formula & space group & method & result \\
\hline
K3NaAu2As2 & P21/m & r2SCAN+rVV10 & frequency of the lowest Γ-point optical mode 32 cm^-1; highest zone-centre phonon wavenumber with the longitudinal-optical (LO) correction 234 cm^-1 \\
RbGe$_{3}$As$_{3}$ & Pnma, no. 62 & r2SCAN+rVV10 & frequency of the lowest Γ-point optical mode 22 cm^-1; highest zone-centre phonon wavenumber with the longitudinal-optical (LO) correction 295 cm^-1 \\
MgAl$_{2}$Se$_{2}$S$_{2}$ & R$\bar{3}$m, no. 166 & r2SCAN+rVV10 & frequency of the lowest Γ-point optical mode 43 cm^-1; highest zone-centre phonon wavenumber with the longitudinal-optical (LO) correction 584 cm^-1; minimum eigenvalue of the static dielectric tensor 5.92 \\
SbI3 & C2/m & r2SCAN+rVV10 & frequency of the lowest Γ-point optical mode 22 cm^-1; highest zone-centre phonon wavenumber with the longitudinal-optical (LO) correction 197 cm^-1; average polar-mode frequency ⟨ω⟩ 44 cm^-1 \\
LiTl2YF6 & Fm-3m & r2SCAN+rVV10 & frequency of the lowest Γ-point optical mode 48 cm^-1; highest zone-centre phonon wavenumber with the longitudinal-optical (LO) correction 486 cm^-1 \\
CsBa$_{2}$GeS$_{4}$Cl & P2$_{1}$/c, no. 14 & r2SCAN+rVV10 & frequency of the lowest Γ-point optical mode 43 cm^-1; highest zone-centre phonon wavenumber with the longitudinal-optical (LO) correction 417 cm^-1 \\
brannerite-type MgV$_{2}$O$_{6}$ & - & r2SCAN+rVV10 & frequency of the lowest Γ-point optical mode 173 cm^-1; highest zone-centre phonon wavenumber with the longitudinal-optical (LO) correction 1002 cm^-1; average polar-mode frequency ⟨ω⟩ 279 cm^-1 \\
sodium thallium oxide NaTlO & R$\bar{3}$m, no. 166 & r2SCAN+rVV10 & frequency of the lowest Γ-point optical mode 34 cm^-1; highest zone-centre phonon wavenumber with the longitudinal-optical (LO) correction 417 cm^-1; ω$_{min}$ of the polar optical modes 88 cm^-1; static birefringence Δn(0) 1.04 \\
KBF4 & F-43m & r2SCAN+rVV10 & frequency of the lowest Γ-point optical mode -85 cm^-1; highest zone-centre phonon wavenumber with the longitudinal-optical (LO) correction 1157 cm^-1 \\
lutetium molybdenum nitride LuMoN$_{3}$ & Pna2$_{1}$, no. 33 & r2SCAN+rVV10 & frequency of the lowest Γ-point optical mode 73 cm^-1; highest zone-centre phonon wavenumber with the longitudinal-optical (LO) correction 929 cm^-1 \\
BaC$_{4}$O$_{4}$ & C2/m, no. 12 & r2SCAN+rVV10 & frequency of the lowest Γ-point optical mode 113 cm^-1; highest zone-centre phonon wavenumber with the longitudinal-optical (LO) correction 1818 cm^-1 \\
NaGeTaO$_{5}$ & C2/c, no. 15 & r2SCAN+rVV10 & frequency of the lowest Γ-point optical mode 62 cm^-1; highest zone-centre phonon wavenumber with the longitudinal-optical (LO) correction 962 cm^-1 \\
sodium lithium aluminum fluoride Na$_{2}$LiAlF$_{6}$ & R3, no. 146 & r2SCAN+rVV10 & frequency of the lowest Γ-point optical mode 135 cm^-1; highest zone-centre phonon wavenumber with the longitudinal-optical (LO) correction 703 cm^-1 \\
herzenbergite (SnS) & - & r2SCAN+rVV10 & frequency of the lowest Γ-point optical mode 51 cm^-1; highest zone-centre phonon wavenumber with the longitudinal-optical (LO) correction 285 cm^-1 \\
cotunnite-type BaBrCl & - & r2SCAN+rVV10 & frequency of the lowest Γ-point optical mode 52 cm^-1; highest zone-centre phonon wavenumber with the longitudinal-optical (LO) correction 224 cm^-1; average polar-mode frequency ⟨ω⟩ 100 cm^-1 \\
KMgBO3 & C2/m & r2SCAN+rVV10 & frequency of the lowest Γ-point optical mode 79 cm^-1; highest zone-centre phonon wavenumber with the longitudinal-optical (LO) correction 1388 cm^-1 \\